Computed values

| Compound | Space group | Method | Remark | Result |
|---|---|---|---|---|
| Nb4BSe5 | C2/m | r²SCAN | metallic, and in good metals electrons carry most of the heat | bulk over shear modulus 1.40; longitudinal sound speed 4.68 km/s; transverse sound speed 2.83 km/s; mean sound speed 3.13 km/s; Debye temperature 345 K; minimum lattice thermal conductivity 0.79 W/(m K) |
| RuNi2Ca4C5 | C2/m | r²SCAN | - | resistivity times mean free path along worst axis 381 ×10⁻¹⁶ Ω m²; spin polarisation of current -11 % |
| PtBa | P63/mmc | r²SCAN | - | reflectance (450 nm) 36 %; reflectance (550 nm) 30 %; reflectance (633 nm) 32 %; reflectance (650 nm) 32 % |
| Fe2Ba3TeO9 | P63mc | r2SCAN+U | - | theoretical band gap 2.84 eV |
| Y2Ni3PtAs4 | P-4m2 | r²SCAN | - | volume 16.6 Å³/atom |
| Bi5ZnSr8 | I-4 | r2SCAN+rVV10 | - | energy of formation -0.96 eV/atom |
| Bi6Y5Ca | C2/m | r2SCAN+rVV10 | - | theoretical band gap 0.00 eV |
| V2La5O12 | C2 | r2SCAN+U | - | hole mass (along b) 3.5 m_e; hole mass (along c) 4.4 m_e |
| PtRh2Pa | P4/mmm | r²SCAN | - | states at Fermi level with spin-orbit coupling 0.81 per eV per atom |
| CuHPO4 | R-3 | r²SCAN | - | energy of formation -1.65 eV/atom |
| In2LaSr | P21/m | r²SCAN | - | interband ε2 (0.5 eV) 35; interband ε2 (0.75 eV) 29; interband ε2 (1 eV) 22; interband ε2 (1.25 eV) 21; interband ε2 (1.5 eV) 20; interband ε2 (2 eV) 17 |
| Cs2NaNpF6 | Fm-3m | r2SCAN+U | - | quadrupole coupling size (Na) 0.115 MHz; highest NQR line (Na) 0.057 MHz; field gradient Vzz (F) 0.93 ×10²¹ V/m²; field gradient's asymmetry (F) 0.23 |
| Ni5GeS2 | I4/mmm | HSE06 | - | theoretical band gap 0.00 eV |
| ErPmK2Te4 | P2/m | r2SCAN+rVV10 | 4f levels left out | energy above hull 3 meV/atom; density 5.29 g/cm³; formation energy with spin-orbit coupling -1.638 eV/atom |
| NbTaSe | P4/nmm | r2SCAN+rVV10 | metallic, and in good metals electrons carry most of the heat | electronic thermal conductivity by Wiedemann Franz at 300 K (r2SCAN) 8.3 W/(m K); bulk over shear modulus 1.60; longitudinal sound speed 3.88 km/s; transverse sound speed 2.27 km/s; mean sound speed 2.51 km/s; Debye temperature 281 K; minimum lattice thermal conductivity 0.66 W/(m K) |
| CaSb2F12 | C2 | HSE06 | - | theoretical least direct gap 7.31 eV; theoretical band gap with spin-orbit coupling 7.26 eV; theoretical least direct gap with spin-orbit coupling 7.30 eV |